Task: estimate the r²SCAN result for the orthorhombic Zr6O2N (113) surface [Pnnm, No. 58].
Answer: surface formation energy 1.84 J m⁻²

Q: What does r²SCAN+rVV10 give for the orthorhombic Ba2MnTe3 (111) surface [Pnma, No. 62]?
A: The surface formation energy is 0.58 J m⁻².